Task: estimate the r2SCAN+rVV10 result for the etch step (*O)3SiCl + H2O(g) → (*O)2SiCl(OH) + *OH (H2O breaking the Si-O back bond) on low-cristobalite SiO₂(101) surface with 4.9 Cl per 100 Å² (1.63 nm² cell) (remark: not checked against measurements).
Answer: adsorption energy before reaction (negative if bound) -0.29 eV and reaction energy (from the separated reactants to the product) -0.14 eV

Q: What does r2SCAN+rVV10 give for the reaction O-H* + SiCl4 → O-SiCl3* + HCl (first ligand exchange) on hydroxylated monoclinic HfO₂(1̄11) surface bearing 2.3 terminal OH, 2.3 bridging OH and 2.3 H₂O per nm² (1.31 nm² cell) (remark: not checked against measurements; includes a rearrangement of the surface; other bonds change too; that state lies past the path's highest saddle)?
A: The adsorption energy before reaction (negative if bound) is -1.44 eV.

Q: What does RPBE//r2SCAN+rVV10 give for the etch step (*Si)3SiBr + HCl(g) → (*Si)2SiBrCl + *SiH (HCl breaking the Si-Si back bond) on Br-Si(111) surface with each top Si atom singly terminated (1.15 nm² cell) (remark: not checked against measurements)?
A: The adsorption energy before reaction (negative if bound) is 0.04 eV and the reaction energy (from the separated reactants to the product) is 2.82 eV.

Q: What does ωB97M-V//r2SCAN+rVV10 give for the ligand transfer F* + HCl → Cl* + HF, which hands Cl to a top Y atom (originally bonded to 8 F) on (010) YF₃ (1.66 nm² cell) (remark: not checked against measurements)?
A: The adsorption energy before reaction (negative if bound) is -0.44 eV, the reaction energy (from the separated reactants to the separated products) is 0.08 eV, the reaction energy (from the separated reactants to the adsorbed products, before desorption) is -0.33 eV and the desorption energy of the gaseous product is 0.41 eV.